First-principles data

Q: What does r²SCAN+rVV10 give for Na2Te(111) (Fm-3m) with a HfTe2(0001) (P-3m1) overlayer (remark: this method failed a lab check: work of separation)?
A: The ideal work of separation is 0.262 J m⁻².

Task: estimate the r2SCAN result for the (010) surface of B6Ta5 [Cmmm].
Answer: surface energy 3.18 J m⁻²

Task: estimate the r²SCAN+rVV10 result for ZnS(111)B (F-43m) with an Ag(111) (Fm-3m) overlayer, coincidence cell 2.
Answer: shortest interatomic distance across the interface 2.48 Å and interface dipole (ID) -0.269 eV

Task: estimate the PBEsol result for Hf3LiRe2 [P-3m1].
Answer: G-modulus 71 GPa and E-modulus 187 GPa

Q: What does r²SCAN+rVV10 give for LaVO4(010) (P2_1/c) with a NaF(100) (Fm-3m) overlayer, coincidence cell 2?
A: The ideal work of separation is 0.399 J m⁻², the shortest interatomic distance across the interface is 2.27 Å and the interface dipole (ID) is -0.992 eV.

Q: What does r²SCAN+rVV10 with HSE06 band edges give for the Mg(0001)–single-layer Sb2Te3 interface (remark: this method failed a lab check: a barrier's change between two contacts, against spectra)?
A: The n-type Schottky barrier is -0.417 eV and the p-type Schottky barrier is 1.15 eV.

Task: estimate the r²SCAN+rVV10 result for SnF4(001) (I4/mmm) with a HgF2(110) (Fm-3m) overlayer, coincidence cell 2.
Answer: ideal work of separation 0.167 J m⁻², shortest interatomic distance across the interface 2.68 Å and interface dipole (ID) -0.0270 eV

Q: What does r²SCAN+rVV10 give for Bi4Si3O12(110) (I-43d) with an Ar(110) (Fm-3m) overlayer?
A: The ideal work of separation is 0.121 J m⁻², the shortest interatomic distance across the interface is 3.19 Å and the interface dipole (ID) is -0.178 eV.

Q: What does r2SCAN give for the (10-11) surface of SiO2 [P61] (remark: may be polar)?
A: The surface energy is 1.73 J m⁻².
Experimentally, SiO2 (quartz, P3121) has a surface energy of 0.41 J/m² ((10-11) face).

Q: What does r²SCAN+rVV10 give for Fm-3m ScSb(100) on P63/m Nb3Te4(10-10)?
A: The shortest interatomic distance across the interface is 2.72 Å.

Q: What does r2SCAN give for CoMn3Ni2 [P4/mmm]?
A: The epitaxial strain on MgAl2O4(001) (best simple symmetry-preserving lattice match) is 1.2 %.

Task: estimate the r²SCAN+rVV10 result for Gd2Ti2O7(110) (Fd-3m) with a ZnSe(110) (F-43m) overlayer.
Answer: ideal work of separation 0.506 J m⁻², shortest interatomic distance across the interface 1.95 Å and interface dipole (ID) 1.27 eV

Task: estimate the r²SCAN+rVV10 with HSE06 band edges result for Fm-3m LiI(110) on I-42d ZnSnAs2(110), fit 2.
Answer: valence band offset E_v(film) − E_v(substrate) -1.53 eV and conduction band offset E_c(film) − E_c(substrate) 2.79 eV

Task: estimate the r²SCAN+rVV10 with HSE06 band edges result for monolayer MoSSe (S side down) on Sn(100) (remark: this method failed a lab check: a barrier's change between two contacts, against spectra).
Answer: n-type Schottky barrier 0.367 eV and p-type Schottky barrier 1.58 eV

Task: estimate the r²SCAN+rVV10 result for P63/mmc PdTe(10-10) on Fm-3m Cu(110).
Answer: ideal work of separation 1.78 J m⁻², shortest interatomic distance across the interface 2.44 Å and ΔΦ (film relative to the substrate) 0.434 eV

Task: estimate the r²SCAN+rVV10 result for CaO(100) (Fm-3m) with a TiRe(100) (Pm-3m) overlayer (remark: this method failed a lab check: work of separation).
Answer: ideal work of separation 1.51 J m⁻²

Task: estimate the r2SCAN result for the (10-10) surface of TeZr2 [P6_3/mmc].
Answer: WF 4.10 eV

Task: estimate the r²SCAN+rVV10 result for CaSc2O4(001) (Pnma) with a MgF2(100) (P4_2/mnm) overlayer.
Answer: ideal work of separation 1.82 J m⁻², shortest interatomic distance across the interface 2.15 Å and interface dipole (ID) 1.21 eV

Task: estimate the r²SCAN+rVV10 with HSE06 band edges result for Si3N4(0001) (P6_3/m) on a Bi2Te3(0001) (R-3m) substrate.
Answer: valence band offset E_v(film) − E_v(substrate) 0.227 eV and conduction band offset E_c(film) − E_c(substrate) 5.76 eV

Q: What does r²SCAN+rVV10 give for SiGe(110) (F-43m) with an AuSn(0001) (P6_3/mmc) overlayer?
A: The shortest interatomic distance across the interface is 2.36 Å and the interface dipole (ID) is -0.758 eV.

Q: What does r²SCAN+rVV10 with HSE06 band edges give for P6222 NbGe2(10-10) on F-43m AlP(110) (remark: this method failed a lab check: a barrier's change between two metals on one substrate)?
A: The n-type Schottky barrier is 0.759 eV and the p-type Schottky barrier is 1.51 eV.

Task: estimate the HSE06 with spin–orbit coupling result for the interface of ZnCdSe (50% Zn) with Zn0.375Mg0.625Se0.875Te0.125, pseudomorphic on InP(001).
Answer: conduction band offset E_c(second layer) − E_c(first layer) 0.700 eV, valence band offset E_v(first layer) − E_v(second layer) 0.123 eV, theoretical bandgap of the first layer 1.75 eV and theoretical bandgap of the second layer 2.57 eV

Q: What does r²SCAN+rVV10 with HSE06 band edges give for RbNdS2(10-14) (R-3m) on a CdTe(110) (F-43m) substrate (remark: 4f levels left out)?
A: The valence band offset E_v(film) − E_v(substrate) is -0.983 eV and the conduction band offset E_c(film) − E_c(substrate) is 0.802 eV.

Task: estimate the r²SCAN+rVV10 result for BaTe(100) (Fm-3m) with a Ta(100) (Im-3m) overlayer (remark: this method failed a lab check: work of separation).
Answer: ideal work of separation 0.997 J m⁻²

Task: estimate the r²SCAN+rVV10 result for SiH on HfS2.
Answer: interlayer adhesion energy 8.68 meV Å⁻², vdW gap width 2.68 Å and interfacial dipole shift -0.0200 eV

Q: What does r²SCAN+rVV10 with HSE06 band edges give for Li3PO4(101) (Pnma) on a Zn2SnO4(001) (Imma) [spinel (100)] substrate?
A: The valence band offset E_v(film) − E_v(substrate) is -1.83 eV and the conduction band offset E_c(film) − E_c(substrate) is 3.32 eV.

Task: estimate the r2SCAN result for the (110) surface of Ti3MoN [Pm-3m].
Answer: WF 3.33 eV

Task: estimate the r²SCAN+rVV10 result for MgSe2(100) (Pa-3) with a ZnSe2(100) (Pa-3) overlayer.
Answer: ideal work of separation 0.973 J m⁻², shortest interatomic distance across the interface 2.61 Å and interface dipole (ID) 0.228 eV

Task: estimate the r²SCAN+rVV10 result for Ge(100) (Fd-3m) with a KZnF3(100) (Pm-3m) overlayer.
Answer: shortest interatomic distance across the interface 2.24 Å and interface dipole (ID) -0.373 eV

Q: What does HSE06 give for Tl2Ga4O9 [P63/mcm]?
A: The theoretical bandgap energy is 2.14 eV.

Q: What does r²SCAN+rVV10 give for SiGe(110) (F-43m) with an YSb(100) (Fm-3m) overlayer?
A: The shortest interatomic distance across the interface is 2.67 Å and the interface dipole (ID) is -0.858 eV.

Q: What does r2SCAN give for Al3CuNi [P-3m1]?
A: The volume is 14.0 Å³ per atom.